Calculated properties

Zn2Hg2Se3Te (C2, No. 5)
functional: DFT (PBEsol)
E_f: -0.38 eV per atom

In2Al2As3Sb (Fmm2)
functional: DFT (PBEsol)
E_f: -0.24 eV per atom

Ca-Ag-Ga compound CaAg6Ga2 (P4/mmm, No. 123)
functional: DFT (r2SCAN)
E_f: -0.17 eV per atom

Ta-Co-Ir-Al compound TaCoIrAl5 (Pmm2, No. 25)
functional: r2SCAN+rVV10
E_f: -0.40 eV per atom

Mg-Pt-Al compound Mg4Pt3Al (P4/mmm, No. 123)
functional: DFT (PBEsol)
E_f: -0.64 eV per atom

Y3AlN (Pm-3m)
functional: N12
E_f: -0.90 eV per atom

Nb-Mn-Co-Zn compound Nb3Mn5Co3Zn (P3m1, No. 156)
functional: DFT (r2SCAN)
remark: doubtful: it includes the strain energy of another functional's geometry
E_f: 0.04 eV per atom

niobium zinc tin carbide (Nb4ZnSnC2) (P-6m2, No. 187)
functional: DFT (r2SCAN)
E_f: -0.48 eV per atom

In2GeCl6 (P-3m1, No. 164)
functional: r2SCAN+rVV10
E_f: -1.03 eV per atom

Fe-Al-In compound Fe9Al2In (P-3m1, No. 164)
functional: hybrid DFT (HSE06)
E_f: -0.06 eV per atom

lanthanum yttrium lutetium oxide (La2Y3LuO9) (P3m1, No. 156)
functional: hybrid DFT (HSE06)
E_f: -3.63 eV per atom

Ti-Ga compound TiGa4 (Im-3m, No. 229)
functional: TM
remark: doubtful: it includes the strain energy of another functional's geometry
E_f: 0.07 eV per atom

Cs3RbSe2 (Fmmm)
functional: SevenNet-0+D3(BJ) (machine-learned potential)
E_f: -1.11 eV per atom

Ru-Pt-Ni-Al compound RuPt2NiAl4 (Cmmm, No. 65)
functional: MS2
remark: doubtful: it includes the strain energy of another functional's geometry
E_f: -0.86 eV per atom

lanthanum cobalt silicide (La2Co2Si) (R-3m, No. 166)
functional: DFT (PBEsol)
E_f: -0.43 eV per atom

strontium hafnium platinum oxide (Sr2HfPtO6) (Fm-3m, No. 225)
functional: hybrid DFT (HSE06)
E_f: -2.58 eV per atom